formula, space group, method, result
tetragonal Ti3Cu4Sn4, I-42m, r2SCAN meta-GGA, density 6.80 g/cm^3; ΔE vs. competing phases 34 meV/atom; E_coh 4.03 eV/atom
MgZr8Al2Pb4N4, Pm, DFT (PBEsol), density 7.84 g/cm^3; ΔE vs. competing phases 52 meV/atom; total density of states (TDOS) at E_F 0.38 per eV per atom
orthorhombic Ni11Ir24In, Pmmm, r2SCAN meta-GGA, density 18.65 g/cm^3; ΔE vs. competing phases 47 meV/atom; E_coh 6.22 eV/atom; total density of states (TDOS) at E_F 1.05 per eV per atom
orthorhombic Ba3NiZn2, Cmcm, r2SCAN meta-GGA, density 4.79 g/cm^3; ΔE vs. competing phases 70 meV/atom; E_coh 2.37 eV/atom; total density of states (TDOS) at E_F 0.94 per eV per atom
trigonal GaSiTe, P-3m1, r2SCAN+D4, density 4.66 g/cm^3; ΔE vs. competing phases 26 meV/atom
tetragonal YGeCl, P4/nmm, r2SCAN+rVV10, density 5.17 g/cm^3; ΔE vs. competing phases 90 meV/atom; E_coh 4.83 eV/atom; total density of states (TDOS) at E_F 0.16 per eV per atom
orthorhombic Li3TlGa2O6, Cmc21, r2SCAN+rVV10, density 5.69 g/cm^3; E_coh 4.44 eV/atom
triclinic YbCu15ZnGa15Te32, P1, HSEsol, density 6.00 g/cm^3; ΔE vs. competing phases 25 meV/atom